DFT results

diamond cubic Si in Fd-3m, interstitial Si, charge -1, spin 1/2, about C2v symmetry, nucleus: Si with 4 Si at 2.36 Å, 5.37 Å from the atom with the most spin, mean of 4 alike by r2SCAN on HSE06 geometries (remark: probably depends on the cell's size; sensitive to the k-mesh) → atomic spin population (Voronoi partitioning) 0.004 electrons